According to r2SCAN+rVV10, one Se atom on free-standing monolayer 1H-WSe2 with two Se vacancies, one in each face and as close as they can be (remark: bonds of the sheet break open; only between two bound sites, not for getting free; assumes that the spin changes freely; leaving the opening costs more; changing places with one of the sheet's atoms may be far easier) has a ZPVE correction to the penetration barrier from the adsorption site of 0.00 eV.
At the r2SCAN+rVV10 level, one bromine atom on suspended monolayer 1H-MoS2 with a single top-side sulfur vacancy (remark: bonds of the sheet break open; the atom probably desorbs more easily than it passes) shows a zero-point correction to the barrier to pass through the sheet from where it lands (from above) of 0.00 eV.
At the r2SCAN+rVV10 level, a lone O atom on freestanding monolayer h-BN hosting a 21.8° tilt boundary of 5–7 rings with homonuclear B–B bonds (relaxed defect has inequivalent sides, one taken as the top) (remark: bonds of the sheet break open; only between two bound sites, not for getting free; leaving the opening costs more) shows a zero-point correction to the barrier to pass through the sheet from where it lands (from above) of 0.00 eV.
At the r2SCAN+rVV10 level, one boron atom on suspended monolayer 1H-WS2 with a single top-side sulfur vacancy (remark: bonds of the sheet break open; only between two bound sites, not for getting free) shows a zero-point correction to the barrier to pass through the sheet from where it lands (from above) of -0.01 eV.
At the r2SCAN+rVV10 level, a single F atom on freestanding graphene with one O-substituted nanopore (six-carbon ring removed, all 6 rim C atoms replaced) (remark: an electronic state is unsure) shows a ZPVE correction to the penetration barrier from the adsorption site of -0.05 eV.
At the r2SCAN+rVV10 level, one B atom on free-standing monolayer 1H-MoS2 with two S vacancies, one in each face and as close as they can be (remark: bonds of the sheet break open; only between two bound sites, not for getting free; leaving the opening costs more) shows a ZPVE correction to the penetration barrier from the adsorption site of -0.01 eV.